At the PBEsol level, 3C-SiC (space group F-43m) shows an energy relative to the R3m phase of 1.02 meV/atom.
At the r2SCAN level, SnC (space group P63mc) (started as P63mc (form 2)) shows an energy relative to the R3m phase of -0.85 meV/atom.
At the vdW-DF-cx level, ZnS (space group P6_3/mmc) shows an energy relative to the R3m phase of 181.5 meV/atom.
At the r2SCAN level, SrTiO3 (space group P4mm) (remark: doubtful: it includes the strain energy of another functional's geometry) shows an energy relative to the R3m phase of 0.61 meV/atom.
At the PBEsol level, GeTe (space group F-43m) shows an energy relative to the R3m phase of 342.0 meV/atom.
According to PET-MAD-S 1.6 (machine-learned potential), GeSb2S4 (space group I-4m2) (remark: doubtful: it includes the strain energy of another functional's geometry) has an energy relative to the R3m phase of 55.27 meV/atom.
At the PBE level, Cd2SeTe (space group P-4m2) shows an energy relative to the R3m phase of -3.68 meV/atom.
At the PW91 level, 2H-CuAlO2 shows an energy relative to the R3m phase of -446.6 meV/atom.
According to LDA, SiSn (space group P6_3mc) (input structure: variant 2 in space group P63mc) (remark: doubtful: it includes the strain energy of another functional's geometry) has an energy relative to the R3m phase of 2.19 meV/atom.
According to PBEsol, CdZnS2 (space group P3m1) has an energy relative to the R3m phase of 2.43 meV/atom.
According to MACE-MPA-0 (machine-learned potential), InGaO2 (space group P6_3/mmc) (remark: doubtful: it includes the strain energy of another functional's geometry) has an energy relative to the R3m phase of -91.79 meV/atom.
At the PBE level, cubic perovskite LiNbO3 shows an energy relative to the R3m phase of 86.83 meV/atom.
At the MACE-MPA-0 (machine-learned potential) level, KNbO3 (space group Amm2) (initial symmetry Pm) shows an energy relative to the R3m phase of 0.01 meV/atom.
At the r2SCAN level, 2H-WS2 (remark: doubtful: it includes the strain energy of another functional's geometry) shows an energy relative to the R3m phase of -1.35 meV/atom.
At the rigid-ion Morse (force field) level, MgAl2O4 spinel (space group Fd-3m) shows an energy relative to the R3m phase of -19.25 meV/atom.
At the PBEsol level, BiSb (space group P6_3/mmc) (remark: doubtful: it includes the strain energy of another functional's geometry) shows an energy relative to the R3m phase of 81.38 meV/atom.